DFT results

Crystal & Case & Theory & Remark & log10 of the uptake rate ratio of W(110) to Si3N4 at 150 °C \\
\hline
adsorbate-free W(110) against non-crystalline Si3N4 with 4.3 NH2 and 4.3 NH per square nanometre & initial uptake of HfCl4 after the inhibitor trimethoxy(propyl)silane (100 Pa; a full layer wherever it stays), gas-phase precursor at a pressure of 10 Pa & transition-state theory on rev-vdW-DF2//r²SCAN+rVV10 (no better than guessing on published processes) & this method missed its lab check on sticking probabilities; first steps on ideal surfaces, not a film's selectivity; one patch of a glass that a learned potential made; the slab has a lower form; this approach missed its lab check on selectivity & 0.0 \\